According to LDA, C₁₀H₁₄O₄Pt (P1̄, no. 2) has a computed band gap Eg of 2.28 eV.

According to r2SCAN, CuTa2O6 (P-421m) has a net magnetization of 0.11 μ_B/atom.